Simulation summary

* Ni3InAs (Pbcm): r²SCAN total magnetic moment per atom 0.00 μB/atom
* CsCuCdTe2 (I-4m2, #119): r²SCAN+rVV10 total magnetic moment per atom 0.00 μB/atom
* Te4S (P3_221, #154): r²SCAN total magnetic moment per atom 0.00 μB/atom
* Cs3AgAuI5 (Pnma, #62): r²SCAN+rVV10 total magnetic moment per atom 0.00 μB/atom
* Na3Tl (I4/mmm, #139): r²SCAN total magnetic moment per atom 0.00 μB/atom
* Cs2CdF4 (I4/mmm): r²SCAN total magnetic moment per atom 0.00 μB/atom
* SbCOI3 (P4mm, #99): r²SCAN+D4 total magnetic moment per atom 0.00 μB/atom
* KInCl3 (P312): r²SCAN total magnetic moment per atom 0.00 μB/atom
* NbOCl2 (C2): r²SCAN+D4 total magnetic moment per atom 0.00 μB/atom
* Sr2GaSiC6 (P-6m2, #187): PBEsol total magnetic moment per atom 0.00 μB/atom
* Ru2Al3 (I4/mmm, #139): r²SCAN total magnetic moment per atom 0.00 μB/atom
* BiSiTe3 (R-3, #148): r²SCAN+D4 total magnetic moment per atom 0.00 μB/atom
* Heusler HoAg2In: r²SCAN (remark: 4f moments left out) total magnetic moment per atom 0.00 μB/atom
* KAlSiO4 (I-4, #82): r²SCAN total magnetic moment per atom 0.00 μB/atom
* Sr3MgTiN4 (Pnna, #52): r²SCAN total magnetic moment per atom 0.00 μB/atom
* rock-salt HgO (Fm-3m, #225): optB86b-vdW total magnetic moment per atom 0.00 μB/atom
* BaPb2I6 (P-31m, #162): r²SCAN+rVV10 total magnetic moment per atom 0.00 μB/atom
* KThSe4 (Cmmm, #65): PBEsol total magnetic moment per atom 0.00 μB/atom
* Cs2TlScCl6 (Fm-3m, #225): r²SCAN total magnetic moment per atom 0.00 μB/atom
* PbSnF4 (R-3m, #166): r²SCAN total magnetic moment per atom 0.00 μB/atom
* Ba3FeN3 (P63/m): r²SCAN+rVV10 total magnetic moment per atom 0.00 μB/atom
* Cu2ZrGa (Fm-3m, #225): PBE total magnetic moment per atom 0.00 μB/atom
* ScHfOsAl (F-43m, #216): r²SCAN total magnetic moment per atom 0.00 μB/atom
* RbK2PtGe4 (Pmmn): r²SCAN+rVV10 total magnetic moment per atom 0.00 μB/atom
* Na2TaNbO6 (R3, #146): r²SCAN+rVV10 total magnetic moment per atom 0.00 μB/atom
* TlEr2In3O9 (P6_3cm, #185): r²SCAN (remark: 4f moments left out) total magnetic moment per atom 0.00 μB/atom
* AlN (F-43m, #216): HSE06 total magnetic moment per atom 0.00 μB/atom
* NaSbO2 (P2_1, #4): r²SCAN total magnetic moment per atom 0.00 μB/atom
* HgSb2 (P-3m1): PBEsol total magnetic moment per atom 0.00 μB/atom
* La3O2NSe (R3m, #160): r²SCAN total magnetic moment per atom 0.00 μB/atom
* KTaTe2 (P6_3/mmc, #194): HSE06+D3 total magnetic moment per atom 0.00 μB/atom
* CsInTeCl6 (F-43m, #216): rev-vdW-DF2 total magnetic moment per atom 0.00 μB/atom